DFT results

Crystal & Symmetry & Case & Method & Remark & Result \\
\hline
ullmannite-type IrBiSe & - & arsenic substituting for selenium, under the most favorable growth conditions for the defect & r2SCAN with HSE06 band edges & - & E$_{form}$ (E$_F$ at midgap) 0.54 eV \\
(100)-oriented In$_2$AgAsS$_2$ surface & I$\bar{4}$m2 & outermost layer In2AgAsS2, subsurface In2AgAsS2, from the bulk band edges & HSE & - & EA 4.90 eV \\
ordered Hg$_{0.25}$Cd$_{0.75}$Cl$_2$ & R$\bar{3}$m & lithium substituting for cadmium & r2SCAN+rVV10 with HSE06 band edges & further charges may be stable & (0/−) acceptor level above the valence band 1.22 eV; (0/−) acceptor level below the conduction band 2.56 eV \\
InGaZnO4 & P2/m & F on O's site next to F on O's site, an ordered alloy & HSE & - & pair binding energy ((F$_\text{O}$–F$_\text{O}$) (q = +2) from F$_\text{O}$ (q = +1) + F$_\text{O}$ (q = +1), positive means attraction) -0.25 eV \\
Bi$_2$Pb$_3$Po$_2$S$_4$ & R$\bar{3}$m & - & r2SCAN+rVV10 & - & E$_{exf}$ 21.6 meV/Å^2; E$_{exf}$ per atom 31 meV/atom; IE (monolayer) 4.95 eV \\
CoSbS & Pbca & Br on S's site, in the growth that favours it most & r2SCAN with HSE06 band edges & further charges may be stable & ΔE$_f$(q = +1) with the Fermi energy at the VBM 1.29 eV; ΔE$_f$(q = 0) with the Fermi energy at the VBM 2.27 eV \\
Zn0.867Pb0.133S & F-43m & random alloy & r²SCAN & - & formation energy -0.86 eV atom⁻¹ \\
Cu3AsS4 & I-42m & neutral S vacancy, S-rich & r²SCAN & - & unrelaxed defect formation energy 1.98 eV; Δμ$_{tot}$ 0.0 Bohr magnetons \\
m-zirconium dioxide & - & gold substituting for zirconium & DD-RSH-CAM & - & free-to-bound emission linewidth at 300 K (hole capture in charge state -2) 0.76 eV \\
(100)-oriented Al$_9$Co$_3$Y$_2$ surface & Cmcm & outermost layer CoAl$_2$, subsurface Y & r²SCAN & - & γ$_{surf}$ 1.76 J/m2 \\
(110)-oriented ordered Mg$_{0.25}$Zn$_{0.75}$Te surface & I$\bar{4}$2m & outermost layer Zn$_2$Te, subsurface Te, from the bulk band edges & HSE & - & IP 5.90 eV \\
Sr$_3$CoC$_3$N$_3$ & P6$_3$/m & carbon vacancy & r2SCAN with HSE06 band edges & - & E$_{ZPL}$ (electron capture, initial charge 0) 0.85 eV; Franck–Condon shift for electron capture at charge 0 0.42 eV; average phonon energy ⟨ħω⟩ for electron trapping at a defect of charge 0 71 meV; classical energy barrier to non-radiative electron capture by the defect in charge state 0 0.11 eV \\